Simulation summary

| Compound | Symmetry | System | Method | Remark | Result |
|---|---|---|---|---|---|
| Cu2RhTa | I-4m2 | - | DFT-PBEsol | doubtful | electron-phonon coupling constant λ 0.402 |
| AlAgZr | P-6m2 | uniaxially strained by +1.5% along [0001] | BLYP | without LO-TO splitting | highest zone-center phonon frequency 279 cm-1 |
| Be2HgZnSe4 | Cm | +1.8% shear strain between [100] and [010] | MACE-MPA-0 (machine-learned potential) | - | energy relative to the unstrained cell 0.509 meV/atom; shear stress 0.411 GPa |
| stannite Cu2CdSnS4 | I-42m | +2.4% uniaxial strain along [100] | PET-MAD-S 1.6 (machine-learned potential) | without LO-TO splitting | highest zone-center phonon frequency 328 cm-1 |
| ScRhAu2 | P4/mmm | - | DFT (r2SCAN) | - | formation energy -0.73 eV/atom |
| Ga2SbBi | P-4m2 | - | PBE0 | doubtful: the run may have ended in a false, metastable or unconverged electronic or spin state | calculated band gap 0.00 eV |
| Nb3ZrC4 | Pm-3m | - | SevenNet-0 (machine-learned potential) | - | formation energy -0.62 eV/atom |
| Ga2CuAgTe3S | Cm | - | DFT-PBEsol | - | formation energy -0.27 eV/atom |
| Ca3GeO | Imma | +1.5% (001) biaxial strain | r2SCAN+D3(BJ) | - | energy relative to the unstrained cell 4.245 meV/atom; mean in-plane stress, positive in tension 2.157 GPa |
| Na2GeBr2Cl2 | Cmmm | - | revTPSS | - | mean electron effective mass 0.55 m_e |
| 1T-PdSe2 | P-3m1 | uniaxially strained by +2% along [0001] | hybrid DFT (HSE06) | - | density of states within about 0.2 eV of the Fermi level 0.282 states/eV per atom; mean Fermi velocity 4.886 10⁵ m/s; energy relative to the unstrained cell 0.091 meV/atom; uniaxial stress, positive in tension 0.187 GPa |
| PtBa2H4 | I4/mmm | using the Sr2PtH4 cell parameters | B3PW91 | - | calculated band gap 2.92 eV |